According to DFT-r2SCAN, ZnAl$_{2}$GeN$_{4}$ in P-42m, No. 111 has a net magnetization of 0.00 μB per atom.
According to DFT-HSE06, ZnGe$_{2}$O$_{5}$ in Pmma, No. 51 has a net magnetization of 0.00 μB per atom.
At the DFT-r2SCAN level, LuYCu$_{2}$O$_{4}$ in P-3m1, No. 164 shows a net magnetization of 0.00 μB per atom.
According to DFT-HSE06, ZnWN$_{2}$ in R3m, No. 160 has a net magnetization of 0.00 μB per atom.
According to DFT-r2SCAN, SrPd$_{2}$Al$_{2}$ in I4/mmm, No. 139 has a net magnetization of 0.00 μB per atom.
According to DFT-r2SCAN, Sc$_{2}$NbRu$_{3}$ in Cmmm, No. 65 has a net magnetization of 0.00 μB per atom.
At the DFT-PBEsol level, ScNiC$_{2}$ in Amm2, No. 38 shows a net magnetization of 0.00 μB per atom.
At the DFT-r2SCAN level, BaSr$_{3}$Si$_{2}$O$_{8}$ in P2$_{1}$, No. 4 shows a net magnetization of 0.00 μB per atom.
According to DFT-r2SCAN, Zr3Ti2Rh3 in P63/mcm (remark: the magnetic order is undecided) has a net magnetization of 0.14 μB per atom.
According to DFT-r2SCAN, NaFeS$_{2}$ in C2/c, No. 15 has a net magnetization of 0.00 μB per atom.
At the DFT-PBEsol level, Ac$_{4}$Cd$_{3}$In$_{5}$ in P3m1, No. 156 shows a net magnetization of 0.00 μB per atom.
According to r²SCAN+rVV10, Sn$_{5}$Te$_{3}$SeS in R3m, No. 160 has a net magnetization of 0.00 μB per atom.
According to DFT-r2SCAN, Ni2ZnAl in Fm-3m has a net magnetization of 0.00 μB per atom.
According to DFT-r2SCAN, monoclinic LaScGaN3 in Cc, no. 9 has a net magnetization of 0.00 μB per atom.
According to DFT-HSE06, ScNb$_{3}$O$_{6}$ in P6$_{3}$22, No. 182 has a net magnetization of 0.00 μB per atom.
At the r²SCAN+U level, Pt2TiO4 in I41/amd shows a net magnetization of 0.00 μB per atom.